- NaLi2Sb (space group R3m, #160), on the lattice of NaLi2As: PBEsol nearest-neighbor distance averaged over all atoms 2.658 angstrom, average of the 10 shortest interatomic distances from the Sb site 2.831 angstrom